DFT results

(111) face of bare platinum, ordered monolayer of the amine C18H39N (R-NH2 → RNH2*, R = octadecyl), 2-molecule cell, 4.28 molecules/nm² by rev-vdW-DF2 -> number of tail bonds in the gauche conformation 0 per cell, mean molecule–substrate bond count 1 per molecule, mean d(N_mol–Pt_surf) 2.17 Å
H_i defect in amorphous In-Ga-Zn oxide, cation ratio In:Ga:Zn = 10:1:1, number of atoms: 177, sample index: 7 by r2SCAN + transition-state theory (remark: a learned potential made the glass; the activation energy is too high, to judge by measurements) -> log10 of the diffusion pre-exponential factor D0 in cm²/s, charge state +1, 100 to 400 °C -1.4
amorphous ternary oxide containing indium and zinc in a mole ratio of 1 to 1, O atom (bonded to 3 In and 1 Zn; 2.90 Å from the defect) at interstitial H (charge +1; as a hydroxyl; nearest metals Zn at 2.5 Å, Zn at 2.5 Å, Zn at 2.5 Å, In at 2.7 Å and In at 2.8 Å) by HSE06 on r2SCAN geometries (remark: such values missed their lab check; a learned potential made the glass; includes a lasting rearrangement of the glass) -> C_Q(¹⁷O) -3.21 MHz
WOCl4* → WCl4* + O* on tetragonal WSi2(112), Si-terminated, 4.8 CH3 nm⁻² precoverage, slab area 1.24 × 10⁻¹⁴ cm² per cell by harmonic transition-state theory on r2SCAN+rVV10//rev-vdW-DF2 (remark: the same calculation in rev-vdW-DF2 missed its lab check on clean surfaces' barriers; includes a transfer of charge that depends on the cell, and is probably overstated; may be too fast, as any rise to the separated fragments isn't counted) -> log₁₀ of the forward rate constant kf (s⁻¹) at 200 °C 0.7, log₁₀ of the forward rate constant kf (s⁻¹) at 300 °C 2.6, log₁₀ of the forward rate constant kf (s⁻¹) at 400 °C 4.0